First-principles data

[HSE06+D3] rock-salt CdS (Fm-3m): net magnetic moment μ = 0.00 μB/atom
[PBEsol] AlNb3C2 (P63/mmc): net magnetic moment μ = 0.00 μB/atom
[r2SCAN] Ti2ZrO (Cmmm): net magnetic moment μ = 0.00 μB/atom
[r2SCAN] Sc8As4Se3 (C2/m): net magnetic moment μ = 0.00 μB/atom
[r²SCAN+rVV10] K2Te3 (Cmc21): net magnetic moment μ = 0.00 μB/atom
[r2SCAN] Mo2Nb2Ta (Cmcm): net magnetic moment μ = 0.00 μB/atom
[r²SCAN+rVV10] CaIrSn (Pnma): net magnetic moment μ = 0.00 μB/atom
[r²SCAN+rVV10] SnTm2Te (I41/amd) (remark: 4f moments left out): net magnetic moment μ = 0.00 μB/atom